First-principles data

HSE06 ΔSCF on r²SCAN+rVV10 geometries predicts that a Si atom (bonded to N and 3 C; Si-N 1.75 Å, Si-C 1.86 to 1.88 Å) of intact adsorbed SiMe3(NHSiMe3) on bare m-HfO2(001) surface (areal coverage of 0.95 per square nanometer) (remark: not checked against measurements; the surface is metastable, as it has a lower form; at best metastable, as a reacted form is lower; a bond of the surface opens) has a shift in Si 2p3/2 binding energy relative to Si bonded to N and 3 C in SiMe3(NHSiMe3) gas of -0.07 eV.